{"compound": "AlSb", "space_group": "F-43m", "system": "Si on Al's site", "method": "HSE06", "remark": "a charge may not be stable; this method missed its lab check on levels", "300 K emission peak width (FWHM) for capture of a VBM hole by the 0 charge state [eV]": 0.22}
{"compound": "monoclinic ZrO2", "space_group": "P21/c", "system": "Ca on Zr's site, net spin 1 μB at charge -1 and 0 μB at charge -2", "method": "HSE06", "remark": "one charge is never the lowest (negative U); the host also self-traps holes; such energies were too low in their lab check", "vertical hole photoionization energy of the defect in charge state -1 [eV]": 2.22}
{"compound": "SiH3SiH2 adsorbate on Ru(0001) precovered with acetylacetonate (acac) at an areal density of 1.9 nm⁻²", "system": "1.59 nm² cell, acac: acetylacetonate", "method": "rev-vdW-DF2", "remark": "an adsorbate has partly split; an adsorbed state may be short-lived", "net adsorbate charge (Bader partitioning of the electron density) [e]": 0.47, "adsorption-induced work function shift Δφ [eV]": -0.28, "highest harmonic vibrational frequency of the adsorbate [cm⁻¹]": 2101}
{"compound": "4H-SiC", "space_group": "P63mc", "system": "vacancy–phosphorus defect pair (V(C)–P(C)), 4H polytype, charge +2, spin 1/2, on the quasi-cubic site of C and the quasi-cubic site of C, about C1 symmetry, nucleus: C with 4 Si at 1.85 to 1.90 Å, 3.68 Å from the atom with the most spin, mean of 2 alike", "method": "DD-PBE0 on HSE06 geometries", "isotropic ¹³C hyperfine coupling constant [MHz]": 13.4, "dipolar ¹³C hyperfine coupling constant T (A∥ = a_iso + 2T) [MHz]": 2.94, "atomic spin population (Voronoi partitioning) [electrons]": 0.029}
{"compound": "wurtzite AlN with Mg on 8.33% of the cation sites and V on 4.17% of the cation sites", "system": "stress-free, one quasi-random Al42Mg4V2N48 cell, single domain", "method": "LDA", "remark": "not checked against measurements", "stiffness matrix element C11 [GPa]": 365, "stiffness matrix element C12 [GPa]": 140, "stiffness matrix element C13 [GPa]": 116, "stiffness matrix element C33 [GPa]": 323, "stiffness matrix element C44 [GPa]": 107}
{"compound": "bulk solid phase of CoCl2", "space_group": "R-3m", "system": "etch reaction CoCl2(s) + 2 C2H6(g) → Co(C2H5)2(g) + 2 HCl(g)", "method": "ωB97M-V//r2SCAN+rVV10", "remark": "only r2SCAN+rVV10 has a lab check's verdict; another spin state is close in energy", "overall energy of reaction per atom etched [eV]": 6.68}
{"compound": "amorphous Si3N4 with 4.3 NH2 and 4.3 NH per nm²", "system": "reaction [C6H5S]* + Mo(CO)6 → [C6H5S]Mo(CO)5* + CO at a full inhibitor layer of benzenethiol (bound by PhSH + NH2* → C6H5S* + NH3; 3.4 per nm²), 1.16 nm² cell, gas at 10 Pa", "method": "transition-state theory on ωB97M-V//r2SCAN+rVV10", "remark": "not checked against measurements; an unconfirmed saddle; its edge-sharing tetrahedra may be unusually reactive; one patch of a glass that a learned potential made; the slab has a lower form; with estimated vibrations", "Arrhenius activation energy for reaction from the adsorbed state (250 °C) [eV]": 2.74, "common logarithm of the forward reaction rate coefficient (per second, from the adsorbed state) at 250 °C": -14.2, "lg(k_rev/s⁻¹), T = 250 °C": 4.3, "log10 of the reaction probability per impingement at T = 250 °C": -26.4}
{"compound": "gas-phase dissociative electron attachment e⁻ + ZnEt(OMe) → ZnEt + OCH3⁻", "method": "B2GP-PLYP-D3(BJ)//ωB97X-D3(BJ)", "remark": "not checked against measurements", "thermochemical threshold at 0 K [eV]": 2.16}